amorphous InGaZnO₄ quenched at 270 K/ps, Ga atom (bonded to 4 O; to 5 O without the defect; 2.10 Å from the defect) at an O vacancy (charge +2; the missing O was bonded to 1 In and 2 Ga; nearest metals Ga at 2.1 Å, In at 2.2 Å, Ga at 2.4 Å, Zn at 3.0 Å and Ga at 3.0 Å) | HSE06 on r2SCAN geometries (remark: such values missed their lab check; a learned potential made the glass; includes a lasting rearrangement of the glass) | C_Q(⁷¹Ga): -17.8 MHz